DFT results

a bilayer of HfSSe (S-Hf-Se from the bottom) on HfS2 in AbC AbC stacking, sites lettered from the bottom, anions in capitals, strained to a common lattice | DFT (LDA) (remark: not checked against measurements) | interlayer spacing d (between the facing atomic planes): 2.799 Å | out-of-plane potential difference (top minus bottom, in vacuum): -25.5 mV | ω_shear (rigid layers): 17.2 cm^-1 | rigid-layer LBM frequency: 34.3 cm^-1
4H-carborundum, Hᵢ-Al_Si, k configuration on the Si sublattice, M(q = -1) = 1 μ_B, M(q = -2) = 0 μ_B | HISS (remark: one charge is never the lowest (negative U); the pair isn't bound at some charges; such values missed their lab check) | relaxation energy in charge state -1, from the equilibrium geometry of charge state -2: 0.79 eV | Huang–Rhys factor in charge state -1, starting from the geometry of charge state -2: 11 | effective phonon energy ħΩ in charge state -1, along the -1/-2 configuration coordinate: 67 meV | relaxation energy in charge state -2, from the equilibrium geometry of charge state -1: 0.94 eV | Huang–Rhys factor in charge state -2, starting from the geometry of charge state -1: 12 | effective phonon energy ħΩ in charge state -2, along the -1/-2 configuration coordinate: 78 meV
non-crystalline In-Zn oxide of metal composition In:Zn = 5:1, In atom (bonded to 5 O; 2.77 Å from the defect) at interstitial H (charge +1; as a hydroxyl; nearest metals In at 2.6 Å, In at 2.8 Å, In at 2.9 Å, In at 2.9 Å and In at 3.1 Å) | DFT-r2SCAN (remark: such values missed their lab check, which had only other elements; a learned potential made the glass) | ¹¹⁵In nuclear quadrupole coupling constant (C_Q): 316 MHz | quadrupolar asymmetry: 0.74
wurtzite aluminium nitride (space group P6₃mc, No. 186), Zr_Al-O_N, charge -1, spin 1/2, about Cs symmetry, nucleus: Al with 3 N at 1.93 to 1.96 Å, 2.7 Å from the atom with the most spin | DFT-HSE06 (remark: the isotropic part lacks core polarization) | ²⁷Al principal hyperfine constant Aii (smallest in magnitude): -70.1 MHz | principal ²⁷Al hyperfine coupling of second-largest magnitude: -77.6 MHz | largest-magnitude principal component of A(²⁷Al): -89.8 MHz
gas-phase dissociative ionization e⁻ + PtCl2(cod) → PtCl2⁺ + cod + 2 e⁻, cod: 1,5-cyclooctadiene | r2SCAN-D4//ωB97X-D3(BJ) (remark: not checked against measurements) | thermochemical threshold at 0 K: 13.82 eV
m-zirconium oxide, Nb_Zr-Ga_Zr, charge -1, spin 1/2, about C1 symmetry, nucleus: O with 1 Nb at 2.13 Å and 3 Zr at 2.16 to 2.28 Å, 2.13 Å from the atom with the most spin | DD-PBE0 on HSE06 geometries | isotropic ¹⁷O hyperfine constant A_iso: 0.83 MHz | ¹⁷O dipolar hyperfine coupling T (A∥ = a_iso + 2T): -2.66 MHz | ¹⁷O NQCC: 1.12 MHz | Voronoi spin population of the atom: 0.024 electrons
hydroxylated hexagonal La₂O₃(0001) with a surface OH concentration of 10.0 × 10¹⁴ cm⁻², O atom (in CHO2; bonded to C, and to La of the surface; accepting an H bond from O) of the adsorbed product of the step OH* + HCOOH → O2CH* + H2O, surface coverage 0.83 nm⁻² | HSE06 ΔSCF on r2SCAN+rVV10 geometries (remark: its lab check passed, but had no case like this; one of several forms of this termination; the surface is metastable, as it has a lower form; the product may have lower forms; a little less sure, as it converged slowly) | EB(O 1s) (adsorbate-free surface E_vac = 0, calibrated to one experimental line): 535.89 eV
HCl-assisted H₂O₂ oxidation of the Si-Si bond of the Si model cluster SiH₂F-SiH₃ in aqueous solution, one-step oxidation by 1 molar preassociated etchant with 3 added explicit waters | LC-ωPBE-D3(BJ)/SMD//B3LYP-D4 (remark: this method missed its lab check; the change with temperature is unreliable) | log₁₀(k_TST/s⁻¹) per bond (80 °C, [preassociated etchant] = 1 M): -4.9
Ga_1 on monolayer WS₂ | HSE06//r2SCAN+rVV10 (remark: the same calculation in r2SCAN+rVV10 missed its lab check on barriers) | activation energy for adatom hopping along the easiest direction: 0.074 eV
amorphous In-Ga oxide (In:Ga = 1:2), Ga atom (bonded to 5 O; 3.81 Å from the defect) at an O vacancy (charge +2; the missing O was bonded to 3 Ga; nearest metals Ga at 1.8 Å, Ga at 2.1 Å, Ga at 2.8 Å, In at 3.1 Å and Ga at 3.5 Å) | LAK on r2SCAN geometries (remark: such values missed their lab check; a learned potential made the glass) | C_Q(⁷¹Ga): -10.2 MHz
Ge–O bond cleavage in Ge(OH)₃-OSiH₃ (a cluster model of SiGe oxide) by aqueous HF₂⁻, 4 additional explicit water molecules, 1 M etchant, associative mechanism | ωB97M-V/SMD//B3LYP-D4 (remark: this method missed its lab check) | electronic energy of the reactant complex relative to the isolated reactants: -64.6 kJ/mol | electronic energy of the first transition state (Ge-F bond formation) relative to the separated reactants: -40.0 kJ/mol | electronic energy change on forming the intermediate adduct from the isolated reactants: -68.3 kJ/mol | electronic energy of TS2 (Ge-O bond cleavage and H transfer) relative to the separated reactants: -34.1 kJ/mol | electronic energy of the post-reactive complex measured from the reactants at infinite separation: -85.1 kJ/mol
otherwise unpassivated GaSb(110) surface, reaction Ga(C2H5)2* → GaC2H5* + H* + C2H4(g) (β-hydride elimination; the group's β H atom goes to a surface Ga atom that is three or more bonds from its site) at two bonded surface atoms (Ga-H and Sb-Ga(C2H5)2), periodic surface cell, 1.58 nm² | HSE06-D3(BJ)//r2SCAN+rVV10 (remark: not checked against measurements) | ΔE_rxn (separated products): 1.64 eV | ΔE(ads. products), pre-desorption reaction energy: 0.99 eV | desorption energy of the gaseous product: 0.65 eV
reaction Si(SiH₃)(OH)₂-SiH₃ + F⁻ (Si-Si cleavage, aqueous, Si cluster model), 2 additional explicit water molecules, 1 M etchant, associative mechanism | LC-ωPBE-D3(BJ)/SMD//B3LYP-D4 (remark: this method missed its lab check; the change with temperature is unreliable) | log₁₀(k_TST/s⁻¹) per bond (80 °C, [etchant] = 1 M): 4.0
alpha-gallium mononitride, S_N-Mn_Ga, total magnetic moment 3 μB for q = +2 and 4 μB for q = +1 | r2SCAN + one-dimensional multiphonon theory with HSE06 coupling (remark: the pair isn't bound at some charges; from an extrapolated curve; other routes probably dominate; such values missed their lab check badly, and real capture can be far faster) | direct NMP electron capture cross section, 300 K, charge state +2: 1.3e-24 cm²
reaction MoHCp2Cl* + H* → MoCp2Cl* + H2* on Mo(110) | rev-vdW-DF2 (remark: this method puts whole depositions too far uphill; an adsorbate's ring lies on the surface, and has nearly left its metal) | reaction energy E_rxn, non-interacting separate adsorbates: 0.98 eV
NH₃ adsorbed on PF₃-precovered Ir(111) with 2.9 PF₃ per nm², cell cross-section 1.03 nm^2 | rev-vdW-DF2 | net adsorbate charge (Bader partitioning of the electron density): 0.24 e | adsorption-induced work function change: -0.60 eV | ω_max of the adsorbate (harmonic): 3428 cm^-1
a single Co adatom on one layer of pseudomorphic Cu on Pt(111) | transition-state theory on r2SCAN+rVV10 (remark: not checked against measurements; it's partly embedded in the top layer; the added element's arrangement is assumed; the prefactor is assumed, and may be tenfold off; only a scale, as the barrier is under 3 kT) | rate constant kex(250 °C) per path for exchange with a surface atom: 2.4e+11 s⁻¹ | rate constant kex(400 °C) per path for exchange with a surface atom: 4.6e+11 s⁻¹
sapphire (aluminium oxide), point defect Ni_Al, total magnetic moment 2 μB for q = -1 and 1 μB for q = -2 | DD-r2SCAN (remark: such values missed their lab check) | relaxation energy in charge state -1, from the equilibrium geometry of charge state -2: 1.59 eV | Huang–Rhys factor in charge state -1, starting from the geometry of charge state -2: 30 | effective phonon energy ħΩ in charge state -1, along the -1/-2 configuration coordinate: 45 meV | relaxation energy in charge state -2, from the equilibrium geometry of charge state -1: 1.49 eV | Huang–Rhys factor in charge state -2, starting from the geometry of charge state -1: 32 | effective phonon energy ħΩ in charge state -2, along the -1/-2 configuration coordinate: 39 meV
subsurface interstitial F under the Si-terminated NiSi2(111) surface, the most weakly bound atom of an adsorbed layer of 5.9 F atoms/nm² (3 per cell), with the others left on the surface, most stable site up to 2.58 Å deep | rev-vdW-DF2 | F vib. freq. (fixed host, min. of 3 modes): 123 cm^-1 | frequency ν of the second stiffest of the three localized F modes with the host held fixed: 291 cm^-1 | wavenumber ν̃ of the highest of three localised fluorine vibrations in a static lattice: 416 cm^-1
second intermediate in the aqueous cleavage of the Ge-Ge bond of GeH(GeH3)(OH)-GeH3 (a cluster model of germanium) by OH⁻ with N(CH3)4⁺, 3 further explicit waters, etchant at 1 mol/L, its parts already together, associative path; at this point: with the bond broken and a new group on the center | B3LYP-D4/C-PCM | germanium–germanium separation along the bond to the leaving group: 4.386 Å
Ge on Hf's site near the interface of monoclinic HfO2(001) on amorphous SiO2, 0.5 Å into the monoclinic HfO2 from interface 2, at a site bonded to 7 O | DFT-HSE06 (remark: one site in one model; a metastable level; this method missed its lab check) | thermodynamic transition level ε(-1/-2) relative to the valence band maximum of amorphous SiO₂: 4.38 eV | depth of the (-1/-2) defect level below the conduction band edge of amorphous SiO₂: 3.09 eV
solid Re(C5HMe4)O3 (C5HMe4 has SMILES Cc1c(C)c(C)[cH-]c1C), molecular crystal, space group P21/c | r2SCAN-D4//rev-vdW-DF2 (remark: the same calculation in rev-vdW-DF2 missed its lab check on differences between like compounds; melting and decomposition are ignored; this method overstates metal-organics' vapor pressures, on average over tenfold) | vapour pressure at 25 °C expressed as log₁₀(p/Pa): -3.5 | vapour pressure at 125 °C expressed as log₁₀(p/Pa): 1.5 | vapour pressure at 175 °C expressed as log₁₀(p/Pa): 3.1 | vapour pressure at 225 °C expressed as log₁₀(p/Pa): 4.4 | equilibrium sublimation temperature at p = 1 Torr: 416 K
amorphous InGaZnO₄ capped with amorphous SiO₂ (model no. 2), Ga atom (bonded to 4 O at 1.82 to 1.89 Å; 3.7 Å from the defect's centre; 1.5 Å into the amorphous InGaZnO4 from the interface) at C on O's site with added F (charge +5; 4.4 Å into the amorphous InGaZnO4 from the interface) in a stack | HSE06 ΔSCF (remark: atoms' shifts narrowly missed their lab check; one small model of the interface; includes a wider rearrangement of the stack; an unsure alignment; atoms move off their sites) | change in the same atom's Ga 2p binding energy on introducing the defect: 1.65 eV
dimerized Ge(100)-(2×1) slab with one Ge–SH and one Ge–H bond per dimer (all Ge–SH on the same side of the row), band of the torsion of SH bonded to Ge (one mode per cell) at the reacting site before the step S-H* + HfCl4 → S-HfCl3* + HCl, supercell cross-section 1.3 nm² | DFT-PBEsol | harmonic normal-mode frequency: 344 cm^-1
Cu3Sn (space group Pmmn), D0a structure, axes b < c < a, in shear on (010) along [100], other stresses relaxed | DFT-r2SCAN | effective elastic constant of the slowest sound wave at shear strain γ = 14%: 6.8 GPa
the reaction Al(iPr-amd)Cl2* → AlCl2* + iPr-amd* on Al-terminated NiAl(100), iPr-amd: N,N'-diisopropylacetamidinate | harmonic transition-state theory on r2SCAN+rVV10//rev-vdW-DF2 (remark: the same calculation in rev-vdW-DF2 missed its lab check on barriers; the barrier may be far too high, as the path may not begin at the reactant's lowest pose) | log10(kf/s⁻¹) at 200 °C: 6.0 | log10(kf/s⁻¹) at 300 °C: 7.4 | log10(kf/s⁻¹) at 400 °C: 8.3 | log10 of the reverse reaction rate per site in s⁻¹ at unit coverages and 300 °C: 5.2 | log10 of the reactive sticking coefficient at 300 °C: 0.0
(100)-oriented MgO with a clean surface, reaction MgCl2(en)* + 2 H* (on O) → Mg vacancy holding 2 H + MgCl2(en)(g) (en = ethylenediamine) at a top Mg atom (originally bonded to 5 O), 1.41 nm^2 surface supercell | RPBE//r2SCAN+rVV10 (remark: not checked against measurements; a state may be metastable) | E_des of the etch product: 0.82 eV
cubic scandium(III) oxide, point defect Heᵢ, at the global minimum of its migration energy profile | DFT-HSE06 (remark: not checked against measurements) | lowest principal elastic dipole moment at charge 0 (positive sign: defect expands the lattice): 2.4 eV | median of the three elastic dipole tensor eigenvalues for the defect with charge 0 (positive when the crystal tends to expand): 3.3 eV | maximum eigenvalue of the elastic dipole tensor Pij for q = 0 (positive = expansive): 3.3 eV
Si0.5Ge0.5(100)-(2×1), with one H on each dimer atom, then modified (H replaced by Cl: 3.3 per nm²), recoil ejection of Cl from the surface, kick along the outward normal to the Cl atom, which has 1 Cl-Si bond to the surface and is outermost, 1.22 nm² cell at 0 K | HSE06 on r2SCAN geometries (remark: not checked against measurements) | vertical dissociation energy for removing a neutral chlorine atom at fixed geometry: 4.16 eV
P21/c monoclinic ZrO₂ with cation-site Y (3.12%) and anion-site H (1.56%), σ = 0, single SQS configuration, Zr₃₁YO₆₃H | DFT-PBEsol (remark: not checked against measurements) | calculated band-gap energy (counting any defect levels): 3.64 eV
β-phase Si₃N₄(0001) with mixed surface termination, 6.0 NH₂ plus 6.0 NH per nm², etch step (*N)2(*NH)Si(NH2) + HCl(g) → (*N)2(*NH)SiCl + NH3(g) (HCl replacing NH2), 1.50 nm^2 surface supercell | r2SCAN+rVV10 (remark: the saddle covers only a later part of the step) | zero-point energy correction to the activation barrier, relative to the adsorbed state: 0.01 eV | zero-point energy correction to the transition-state energy, relative to the separated reactants: 0.16 eV
amorphous In-Ga-Zn-O (In:Ga:Zn = 4:1:1), Ga atom (with a share of the trapped electrons; neighbours O at 1.88, 1.88 and 1.90 Å; nearest metal In at 2.68 Å; 1.61 Å from the defect) at an O vacancy holding one H (charge -1; as H on metal; the missing O was bonded to 1 In and 2 Ga; nearest metals Ga at 1.6 Å, In at 1.7 Å, Ga at 2.1 Å, In at 3.5 Å and In at 3.6 Å) | DFT-r2SCAN (remark: a learned potential made the glass; it may ionize in a larger cell; metals trap two of the electrons, and in HSE06 such forms are almost never as stable as charge +1) | ns(defect) − ns(no defect) within the same atom's sphere: 0.08